Relaxed structures from a DFT study of interstitial Zn at the As core of the Lomer edge dislocation in GaAs (F-43m)

They can include metastable forms and reference structures, such as a clean host or a free molecule. Learned potentials proposed many of the starting structures, and made any amorphous part.

The defect in the dipole's cell (As280Ga280Zn, charge -3, net moment 1 μB), relaxed in r2SCAN:
561
Lattice="19.9079 -20.1493 -2.0116 19.9108 20.1493 1.9971 0 0 16.0337" pbc="T T T"
Ga 20.036 -17.984 -0.021
As 18.168 -16.478 -0.022
As 22.114 -16.546 -0.015
Ga 24.456 -12.265 -0.015
Ga 16.553 -12.169 -0.007
Ga 20.463 -12.246 -0.013
Ga 12.63 -12.034 0
As 26.52 -10.859 -0.014
As 18.535 -10.773 -0.009
As 22.466 -10.806 -0.013
As 10.615 -10.72 -0.003
As 14.633 -10.718 -0.006
Ga 8.637 -6.707 -0.005
Ga 12.593 -6.707 -0.007
Ga 16.487 -6.594 -0.01
Ga 20.354 -6.492 -0.015
Ga 24.379 -6.462 -0.018
Ga 28.563 -6.288 -0.017
Ga 32.487 -6.288 -0.018
As 10.614 -5.387 -0.006
As 6.736 -5.251 -0.007
As 14.494 -5.252 -0.009
As 18.333 -5.057 -0.011
As 22.29 -5.04 -0.014
As 26.339 -4.98 -0.009
As 34.71 -4.98 -0.012
Ga 9.401 -1.255 -0.007
Ga 11.83 -1.255 -0.007
Ga 5.583 -0.83 -0.005
Ga 15.647 -0.83 -0.009
Ga 1.589 -0.743 -0.003
Ga 19.642 -0.743 -0.01
Ga 23.665 -0.695 -0.004
Ga 37.385 -0.694 -0.01
Ga 27.707 -0.637 0.014
Ga 33.344 -0.635 0.012
As 30.525 -4.73 0.206
As 19.767 -19.381 1.994
Ga 18.34 -15.082 1.995
Ga 22.303 -15.126 1.994
As 20.369 -13.661 1.995
As 24.379 -13.718 1.992
As 16.489 -13.545 1.997
Ga 10.615 -9.375 1.999
Ga 14.621 -9.371 1.997
Ga 18.53 -9.38 1.995
Ga 22.463 -9.361 1.991
Ga 26.519 -9.356 1.987
Ga 30.525 -9.343 1.995
As 8.61 -8.051 2
As 12.619 -8.05 1.998
As 16.567 -7.963 1.996
As 20.46 -7.912 1.993
As 24.457 -7.92 1.99
As 28.507 -7.831 1.978
Ga 10.615 -4.052 1.998
Ga 6.859 -3.891 1.997
Ga 14.372 -3.891 1.995
Ga 18.11 -3.644 1.992
Ga 22.039 -3.609 1.985
Ga 26.083 -3.506 1.975
Ga 34.967 -3.504 1.972
As 8.796 -2.532 1.996
As 12.434 -2.533 1.996
As 5.159 -2.222 2.002
As 16.071 -2.221 1.998
As 19.968 -2.147 1.998
As 23.914 -2.111 2.003
As 37.135 -2.11 1.997
As 33.114 -1.946 2.048
Ga 8.217 1.917 1.996
Ga 13.014 1.917 1.994
Ga 4.117 2.11 1.995
Ga 17.116 2.11 1.989
Ga 21.106 2.164 1.983
Ga 25.01 2.245 1.973
Ga 36.042 2.246 1.969
Ga 28.735 2.587 2.033
Ga 32.318 2.587 2.032
As 10.616 3.129 1.995
As 6.286 3.483 1.997
As 14.946 3.483 1.994
As 19.027 3.602 1.991
As 22.973 3.671 1.981
As 26.734 3.902 1.981
As 34.319 3.903 1.978
As 30.526 4.144 2.04
Ga 8.613 7.754 1.996
Ga 12.62 7.754 1.995
Ga 16.685 7.884 1.994
Ga 20.678 7.903 1.992
Ga 24.588 7.979 1.995
Ga 28.511 8.115 1.999
As 10.616 9.284 2
As 14.62 9.29 1.995
As 18.674 9.343 1.993
As 22.606 9.377 1.993
As 26.508 9.43 1.994
Ga 24.654 13.555 1.99
Ga 16.763 13.687 1.99
Ga 20.787 13.657 1.99
As 18.851 15.11 1.991
As 22.808 15.091 1.992
As 27.935 -1.947 2.051
Ga 30.523 -2.597 2.902
Zn 30.527 -0.398 3.935
Ga 20.034 -17.985 4.01
As 18.165 -16.48 4.011
As 22.113 -16.546 4.002
Ga 24.457 -12.262 3.998
Ga 16.553 -12.169 4.001
Ga 20.464 -12.244 4.001
Ga 12.63 -12.034 3.999
As 26.521 -10.854 3.994
As 18.535 -10.771 4
As 22.466 -10.804 3.998
As 10.615 -10.72 4.002
As 14.633 -10.718 4.002
Ga 8.638 -6.707 4.004
Ga 12.592 -6.707 4.002
Ga 16.484 -6.594 4.001
Ga 20.349 -6.49 3.998
Ga 24.366 -6.459 3.995
Ga 28.472 -6.311 3.978
Ga 32.578 -6.311 3.977
As 10.614 -5.386 4.003
As 6.738 -5.25 4.004
As 14.492 -5.25 4.002
As 18.327 -5.055 4
As 22.279 -5.032 3.997
As 26.304 -4.951 3.992
As 34.745 -4.95 3.988
As 30.524 -4.825 4.042
Ga 9.405 -1.265 4.003
Ga 11.826 -1.266 4.003
Ga 5.629 -0.831 4.005
Ga 15.601 -0.831 4.001
Ga 1.698 -0.746 4.005
Ga 19.533 -0.746 3.999
Ga 23.421 -0.712 3.999
Ga 37.63 -0.712 3.993
Ga 27.212 -0.538 3.97
Ga 33.839 -0.537 3.967
As 7.8 0.535 4.004
As 13.431 0.535 4.001
As 3.788 0.708 4.005
As 17.442 0.708 3.999
As 21.373 0.768 3.999
As 25.181 0.87 3.995
As 35.87 0.87 3.991
As 28.781 1.231 4.011
As 32.272 1.232 4.011
Ga 10.616 4.661 4.002
Ga 6.434 4.929 4.004
Ga 14.799 4.929 4
Ga 18.839 5.023 4
Ga 22.801 5.066 3.999
Ga 26.661 5.255 3.999
Ga 34.391 5.256 3.996
Ga 30.526 5.499 3.998
As 8.595 6.245 4.002
As 12.637 6.245 4.001
As 16.761 6.431 4.001
As 20.773 6.488 3.999
As 24.652 6.604 3.999
As 28.516 6.776 3.999
As 32.535 6.776 3.997
Ga 14.622 10.793 3.997
Ga 18.679 10.788 3.998
Ga 22.612 10.769 3.997
Ga 26.52 10.777 3.998
As 16.684 12.229 3.998
As 20.68 12.237 3.997
As 24.573 12.187 3.997
As 12.634 12.318 3.989
Ga 19.103 16.54 3.991
Ga 23.031 16.505 3.995
As 21.174 18.002 4.001
As 27.964 -1.925 5.918
As 33.086 -1.923 5.916
As 19.615 -19.394 6.004
Ga 18.34 -15.082 6.015
Ga 22.299 -15.126 6.008
As 20.367 -13.659 6.01
As 24.376 -13.718 6.003
As 16.498 -13.533 6.014
Ga 10.615 -9.375 6.005
Ga 14.62 -9.371 6.006
Ga 18.528 -9.38 6.006
Ga 22.461 -9.361 6.004
Ga 26.514 -9.359 5.999
Ga 30.525 -9.348 5.993
As 8.611 -8.05 6.008
As 12.619 -8.05 6.006
As 16.566 -7.963 6.007
As 20.459 -7.912 6.005
As 24.455 -7.919 6.001
As 28.506 -7.831 5.987
Ga 10.615 -4.053 6.008
Ga 6.859 -3.892 6.011
Ga 14.372 -3.892 6.009
Ga 18.111 -3.644 6.007
Ga 22.041 -3.608 6.008
Ga 26.102 -3.487 5.996
Ga 34.948 -3.486 5.993
Ga 30.525 -3.176 5.994
As 8.796 -2.533 6.01
As 12.434 -2.534 6.01
As 5.16 -2.222 6.007
As 16.071 -2.222 6.003
As 19.968 -2.147 5.999
As 23.918 -2.11 5.994
As 37.132 -2.108 5.987
Ga 8.217 1.918 6.011
Ga 13.015 1.918 6.009
Ga 4.116 2.11 6.016
Ga 17.116 2.11 6.01
Ga 21.106 2.164 6.014
Ga 25.015 2.243 6.02
Ga 36.037 2.244 6.015
Ga 28.731 2.594 5.981
Ga 32.322 2.595 5.979
As 10.616 3.13 6.01
As 6.286 3.484 6.01
As 14.946 3.483 6.008
As 19.027 3.603 6.009
As 22.975 3.668 6.015
As 26.73 3.908 6.02
As 34.322 3.909 6.017
As 30.526 4.146 5.959
Ga 8.611 7.755 6.008
Ga 12.622 7.755 6.007
Ga 16.685 7.887 6.006
Ga 20.678 7.905 6.005
Ga 24.588 7.98 6.002
Ga 28.511 8.115 5.998
As 10.617 9.282 6.005
As 14.62 9.296 6.004
As 18.674 9.345 6.005
As 22.606 9.378 6.003
As 26.508 9.431 6.002
Ga 24.657 13.555 6.002
Ga 16.775 13.691 6.003
Ga 20.792 13.659 6.003
As 18.862 15.118 6.003
As 22.814 15.094 6.003
Ga 19.984 -17.999 8.01
As 22.078 -16.557 8.007
As 18.109 -16.504 8.011
Ga 24.454 -12.264 8.007
Ga 16.552 -12.163 8.016
Ga 20.462 -12.243 8.012
Ga 12.622 -12.038 8
As 26.52 -10.857 8.003
As 18.535 -10.769 8.014
As 22.465 -10.804 8.009
As 10.615 -10.717 8.01
As 14.626 -10.721 8.008
Ga 8.638 -6.709 8.014
Ga 12.592 -6.708 8.012
Ga 16.485 -6.596 8.014
Ga 20.353 -6.49 8.012
Ga 24.373 -6.46 8.008
Ga 28.483 -6.337 8.001
Ga 32.566 -6.337 8.001
As 10.615 -5.387 8.013
As 6.737 -5.252 8.015
As 14.493 -5.252 8.014
As 18.331 -5.058 8.01
As 22.289 -5.037 8.009
As 26.329 -4.963 7.992
As 34.72 -4.963 7.989
As 30.525 -4.822 7.984
Ga 9.401 -1.255 8.013
Ga 11.83 -1.256 8.013
Ga 5.583 -0.83 8.014
Ga 15.648 -0.83 8.009
Ga 1.588 -0.743 8.014
Ga 19.643 -0.743 8.007
Ga 23.666 -0.695 8
Ga 37.385 -0.694 7.994
Ga 27.712 -0.631 7.968
Ga 33.339 -0.63 7.966
As 7.772 0.53 8.012
As 13.458 0.53 8.01
As 3.721 0.7 8.014
As 17.51 0.7 8.008
As 21.525 0.754 8.008
As 25.54 0.841 8.008
As 35.511 0.843 8.003
As 29.271 1.285 7.999
As 31.78 1.287 7.997
Ga 10.616 4.66 8.015
Ga 6.431 4.929 8.016
Ga 14.802 4.928 8.013
Ga 18.842 5.023 8.014
Ga 22.801 5.067 8.019
Ga 26.65 5.277 8.01
Ga 34.401 5.278 8.007
Ga 30.526 5.474 7.954
As 8.594 6.243 8.012
As 12.639 6.243 8.011
As 16.764 6.43 8.011
As 20.774 6.489 8.014
As 24.643 6.616 8.015
As 28.525 6.771 7.995
As 32.527 6.772 7.993
Ga 14.628 10.79 8.009
Ga 18.681 10.788 8.01
Ga 22.613 10.769 8.009
Ga 26.521 10.777 8.006
As 16.686 12.23 8.009
As 20.682 12.237 8.009
As 24.575 12.187 8.008
As 12.635 12.319 7.998
Ga 19.1 16.542 8.013
Ga 23.031 16.505 8.01
As 21.174 18.003 8.003
As 19.582 -19.403 10.011
Ga 18.319 -15.094 10.011
Ga 22.286 -15.133 10.01
As 20.352 -13.669 10.011
As 24.367 -13.724 10.008
As 16.476 -13.547 10.015
Ga 10.615 -9.379 10.018
Ga 14.614 -9.378 10.016
Ga 18.53 -9.376 10.016
Ga 22.463 -9.359 10.012
Ga 26.511 -9.37 10.012
Ga 30.525 -9.363 10.007
As 8.612 -8.052 10.019
As 12.617 -8.052 10.017
As 16.562 -7.968 10.016
As 20.462 -7.911 10.015
As 24.46 -7.92 10.011
As 28.505 -7.849 10.004
Ga 10.615 -4.05 10.016
Ga 6.849 -3.886 10.018
Ga 14.382 -3.886 10.016
Ga 18.146 -3.639 10.012
Ga 22.114 -3.598 10.009
Ga 26.212 -3.52 10.003
Ga 34.838 -3.521 10
Ga 30.525 -3.38 10.001
As 8.793 -2.531 10.016
As 12.438 -2.532 10.017
As 5.136 -2.226 10.017
As 16.095 -2.225 10.012
As 20.023 -2.152 10.01
As 24.032 -2.115 10.005
As 37.017 -2.115 9.999
As 28.197 -2.018 9.988
As 32.852 -2.018 9.987
Ga 8.201 1.914 10.017
Ga 13.031 1.914 10.015
Ga 4.085 2.103 10.02
Ga 17.147 2.103 10.014
Ga 21.157 2.15 10.015
Ga 25.089 2.203 10.017
Ga 35.963 2.204 10.012
Ga 28.794 2.629 9.998
Ga 32.258 2.63 9.996
As 10.616 3.123 10.015
As 6.266 3.478 10.017
As 14.966 3.477 10.014
As 19.063 3.591 10.014
As 23.032 3.644 10.015
As 26.767 3.897 10.009
As 34.284 3.898 10.007
As 30.526 4.234 10.002
Ga 8.611 7.753 10.015
Ga 12.623 7.753 10.014
Ga 16.688 7.884 10.015
Ga 20.68 7.906 10.017
Ga 24.589 7.985 10.018
Ga 28.519 8.11 9.999
As 10.616 9.282 10.01
As 14.622 9.292 10.013
As 18.675 9.345 10.016
As 22.607 9.381 10.016
As 26.514 9.428 10.008
Ga 24.656 13.554 10.015
Ga 16.768 13.689 10.016
Ga 20.788 13.659 10.016
As 18.852 15.113 10.014
As 22.809 15.091 10.013
Ga 19.984 -18 12.012
As 22.077 -16.558 12.012
As 18.109 -16.504 12.011
Ga 24.454 -12.268 12.011
Ga 16.55 -12.166 12.014
Ga 20.462 -12.245 12.01
Ga 12.622 -12.04 12.034
As 26.519 -10.864 12.013
As 18.533 -10.773 12.014
As 22.465 -10.808 12.011
As 10.615 -10.719 12.025
As 14.626 -10.723 12.023
Ga 8.637 -6.707 12.022
Ga 12.593 -6.706 12.02
Ga 16.49 -6.591 12.017
Ga 20.363 -6.483 12.016
Ga 24.381 -6.458 12.014
Ga 28.477 -6.359 12.016
Ga 32.573 -6.359 12.015
As 10.614 -5.386 12.02
As 6.734 -5.25 12.021
As 14.496 -5.25 12.019
As 18.34 -5.055 12.016
As 22.305 -5.028 12.016
As 26.347 -4.964 12.017
As 34.702 -4.964 12.014
As 30.525 -4.832 12.031
Ga 9.399 -1.253 12.019
Ga 11.832 -1.253 12.02
Ga 5.569 -0.831 12.021
Ga 15.661 -0.83 12.017
Ga 1.562 -0.746 12.022
Ga 19.669 -0.746 12.016
Ga 23.711 -0.704 12.016
Ga 27.809 -0.658 12.025
Ga 33.241 -0.658 12.023
Ga 37.34 -0.703 12.01
As 7.764 0.527 12.02
As 13.466 0.527 12.017
As 3.702 0.695 12.022
As 17.528 0.695 12.015
As 21.557 0.746 12.015
As 25.598 0.815 12.016
As 35.453 0.817 12.01
As 29.279 1.311 12.021
As 31.772 1.312 12.019
Ga 10.616 4.656 12.018
Ga 6.424 4.925 12.02
Ga 14.809 4.925 12.017
Ga 18.856 5.016 12.016
Ga 22.822 5.054 12.015
Ga 26.68 5.261 12.017
Ga 34.372 5.262 12.014
Ga 30.526 5.521 12.017
As 8.591 6.239 12.018
As 12.641 6.238 12.016
As 16.773 6.424 12.016
As 20.789 6.48 12.015
As 24.665 6.601 12.016
As 28.519 6.793 12.016
As 32.532 6.794 12.014
Ga 14.631 10.779 12.022
Ga 18.678 10.79 12.019
Ga 22.611 10.773 12.018
Ga 26.527 10.77 12.017
As 16.681 12.229 12.019
As 20.678 12.238 12.02
As 24.578 12.182 12.017
As 12.636 12.299 12.014
Ga 22.996 16.51 12.015
Ga 19.027 16.551 12.015
As 21.118 17.997 12.013
As 19.616 -19.394 14.019
Ga 18.341 -15.082 14.008
Ga 22.299 -15.128 14.012
As 20.367 -13.661 14.012
As 24.376 -13.722 14.014
As 16.496 -13.536 14.016
Ga 10.615 -9.376 14.028
Ga 14.621 -9.372 14.023
Ga 18.529 -9.382 14.018
Ga 22.462 -9.364 14.014
Ga 26.518 -9.364 14.015
Ga 30.525 -9.357 14.012
As 8.61 -8.051 14.026
As 12.619 -8.051 14.024
As 16.568 -7.964 14.02
As 20.461 -7.915 14.016
As 24.459 -7.925 14.013
As 28.51 -7.842 14.029
Ga 10.615 -4.05 14.024
Ga 6.85 -3.885 14.024
Ga 14.382 -3.885 14.022
Ga 18.144 -3.639 14.02
Ga 22.112 -3.598 14.022
Ga 26.208 -3.516 14.034
Ga 34.842 -3.516 14.031
As 8.793 -2.53 14.023
As 12.438 -2.531 14.023
As 5.136 -2.225 14.026
As 16.094 -2.224 14.022
As 20.021 -2.152 14.022
As 24.028 -2.115 14.026
As 37.022 -2.115 14.02
As 28.2 -2.032 14.044
As 32.85 -2.031 14.042
Ga 8.201 1.913 14.023
Ga 13.03 1.914 14.02
Ga 4.085 2.103 14.024
Ga 17.147 2.103 14.018
Ga 21.157 2.149 14.016
Ga 25.087 2.204 14.014
Ga 35.965 2.205 14.008
Ga 28.795 2.627 14.046
Ga 32.257 2.629 14.044
As 10.616 3.123 14.021
As 6.266 3.477 14.023
As 14.965 3.477 14.02
As 19.063 3.591 14.019
As 23.031 3.644 14.014
As 26.768 3.896 14.024
As 34.284 3.897 14.021
As 30.526 4.233 14.033
Ga 8.61 7.748 14.021
Ga 12.623 7.748 14.02
Ga 16.688 7.88 14.02
Ga 20.679 7.904 14.014
Ga 24.591 7.982 14.015
Ga 28.519 8.109 14.033
As 10.617 9.274 14.022
As 14.622 9.285 14.023
As 18.676 9.341 14.017
As 22.608 9.376 14.016
As 26.515 9.426 14.023
Ga 24.651 13.558 14.018
Ga 16.761 13.691 14.022
Ga 20.778 13.666 14.021
As 18.837 15.121 14.021
As 22.801 15.094 14.019
Ga 30.526 -3.462 14.129
As 7.773 0.53 16.028
As 13.458 0.53 16.026
As 3.721 0.7 16.03
As 17.509 0.7 16.024
As 21.524 0.755 16.024
As 25.538 0.844 16.021
As 35.514 0.845 16.015
As 29.272 1.279 16.044
As 31.781 1.281 16.043
Ga 10.616 4.658 16.023
Ga 6.431 4.927 16.025
Ga 14.801 4.927 16.022
Ga 18.842 5.02 16.019
Ga 22.8 5.067 16.011
Ga 26.653 5.272 16.025
Ga 34.399 5.273 16.023
As 8.594 6.241 16.026
As 12.638 6.241 16.024
As 16.765 6.427 16.023
As 20.773 6.488 16.016
As 24.645 6.612 16.018
As 28.525 6.77 16.037
As 32.526 6.77 16.035
Ga 14.624 10.785 16.025
Ga 18.679 10.785 16.021
Ga 22.612 10.767 16.02
Ga 26.52 10.776 16.024
As 16.682 12.224 16.022
As 20.679 12.234 16.02
As 24.573 12.185 16.021
As 12.631 12.308 16.04
Ga 22.997 16.51 16.023
Ga 19.03 16.552 16.028
As 21.12 17.997 16.025
Ga 30.526 5.473 16.079
